Formula; Symmetry; System; Method; Remark; Result
Zr2BiO2; I4/mmm; (101) surface, 3.5 Å film; DFT-HSE06; -; density of states within about 0.2 eV of the Fermi level 0.261 states/eV per atom
La3RuIn; -; (10-10) surface slab, slab thickness of about 13 Å, surface indexed in the ordered cell; DFT-r2SCAN; -; density of states within about 0.2 eV of the Fermi level 0.724 states/eV per atom
Sc3RhAl3Sn2; P-62m, No. 189; (10-10) facet, film thickness 18.0 Å; optB86b-vdW; -; density of states within about 0.2 eV of the Fermi level 0.433 states/eV per atom
Mn2Rh3Ge; P-3m1; (11-20) surface, 8.5 Å film; DFT-HSE06; -; "density of states within about 0.2 eV of the Fermi level 0.270 states/eV per atom; spin polarisation near the Fermi level -9.25 %; largest spin moment on one atom 4.394 μB"
Hf2Si; -; (100) surface slab, ca. 10 Å thick; vdW-DF3-opt2; -; density of states within about 0.2 eV of the Fermi level 0.737 states/eV per atom
Zr4CuGa; P4/mcc, No. 124; (101) facet, film thickness 8.1 Å; optB88-vdW; -; density of states within about 0.2 eV of the Fermi level 1.100 states/eV per atom
Ag2Cu3In; Cm, No. 8; (010) facet, film thickness 6.1 Å; DFT (LDA); -; density of states within about 0.2 eV of the Fermi level 0.330 states/eV per atom
MgPdGa; -; (10-10) surface slab, slab thickness of about 8 Å, indexed in the ordered cell, Ga atoms nearest the surface replaced with In; MS0; -; density of states within about 0.2 eV of the Fermi level 0.437 states/eV per atom
ScZr7; Immm, No. 71; -; DFT-HSE06; -; density of states within about 0.2 eV of the Fermi level 0.439 states/eV per atom
SrMgAu2Ge2; P-3m1, No. 164; -; DFT-PBEsol; -; "density of states within about 0.2 eV of the Fermi level 0.348 states/eV per atom; shear modulus (Hill average) 35.62 GPa; Young's modulus (Hill average) 91.76 GPa; elastic constant C11 160.4 GPa; elastic constant C12 66.43 GPa; elastic constant C13 38.08 GPa"
Pd2Ni3; R-3m, No. 166; -; r²SCAN+rVV10; -; "density of states within about 0.2 eV of the Fermi level 1.201 states/eV per atom; spin polarisation near the Fermi level -69.76 %; largest spin moment on one atom 0.893 μB"
Ti4NbCN4; I4/mmm, No. 139; (001) facet, film thickness 10.6 Å; DFT-r2SCAN; -; density of states within about 0.2 eV of the Fermi level 0.423 states/eV per atom
γ-CuTi-type TiAg; -; -; DFT-r2SCAN; doubtful; "density of states within about 0.2 eV of the Fermi level 0.497 states/eV per atom; mean Fermi velocity 2.739 10⁵ m/s"
omega-Ti; -; -; DFT-PBEsol; -; "density of states within about 0.2 eV of the Fermi level 0.992 states/eV per atom; mean Fermi velocity 2.334 10⁵ m/s"
TiW2AgAl5; Fmm2, No. 42; -; SG4; -; density of states within about 0.2 eV of the Fermi level 0.748 states/eV per atom
TaNb2As; I-4, No. 82; (110) facet, film thickness 14.5 Å; BEEF-vdW; -; density of states within about 0.2 eV of the Fermi level 0.817 states/eV per atom
Y4Ag; I4/mmm, No. 139; (101) facet, film thickness 6.9 Å; DFT-PBEsol; -; density of states within about 0.2 eV of the Fermi level 1.688 states/eV per atom
TiPdGe; P63mc, No. 186; (11-20) facet, film thickness 8.4 Å; DFT-PBEsol; -; density of states within about 0.2 eV of the Fermi level 0.923 states/eV per atom
Cr2MoVN4; P-6m2, No. 187; (11-20) facet, film thickness 6.9 Å; DFT-PBEsol; doubtful; "density of states within about 0.2 eV of the Fermi level 0.617 states/eV per atom; spin polarisation near the Fermi level 7.85 %; largest spin moment on one atom 1.329 μB"
BaVN3; Cmcm; -; MS0; -; density of states within about 0.2 eV of the Fermi level 0.148 states/eV per atom
V2Al3; P4132, No. 213; (001) facet, film thickness 10.0 Å; r²SCAN+rVV10; -; density of states within about 0.2 eV of the Fermi level 0.681 states/eV per atom
Y5Te; P4/mmm, No. 123; (110) facet, film thickness 8.0 Å; N12; -; density of states within about 0.2 eV of the Fermi level 1.586 states/eV per atom
MoRh2Al; P4/mmm, No. 123; -; vdW-DF-cx; -; "density of states within about 0.2 eV of the Fermi level 0.398 states/eV per atom; mean Fermi velocity 5.066 10⁵ m/s"
NbS2; R-3m; sheet, 2 layers; r²SCAN+rVV10; -; density of states within about 0.2 eV of the Fermi level 0.611 states/eV per atom
BaPdGe2; R-3m, No. 166; (11-20) facet, film thickness 6.4 Å; DFT-PBEsol; doubtful; density of states within about 0.2 eV of the Fermi level 0.648 states/eV per atom
BaNiSn; P213; (110) surface, 9.7 Å film; SG4; -; density of states within about 0.2 eV of the Fermi level 0.548 states/eV per atom
La2Ni3; Cmce; (110) surface, 4.4 Å film; DFT-r2SCAN; -; density of states within about 0.2 eV of the Fermi level 0.929 states/eV per atom
YAg8; I4/mmm, No. 139; -; r²SCAN+D3(BJ); -; density of states within about 0.2 eV of the Fermi level 0.395 states/eV per atom
Ta4Pd; Fmmm, No. 69; (010) facet, film thickness 9.0 Å; DFT-HSE06; -; density of states within about 0.2 eV of the Fermi level 0.778 states/eV per atom
La3B2N4; Immm, No. 71; -; HSEsol+SOC; -; density of states within about 0.2 eV of the Fermi level 0.097 states/eV per atom
BaRuP; P4/nmm, No. 129; (100) facet, film thickness 4.0 Å; HSEsol+SOC; doubtful; density of states within about 0.2 eV of the Fermi level 0.773 states/eV per atom
Ru2Co3; C2/m, No. 12; -; mBEEF; -; "density of states within about 0.2 eV of the Fermi level 0.871 states/eV per atom; spin polarisation near the Fermi level 13.96 %; largest spin moment on one atom 1.887 μB"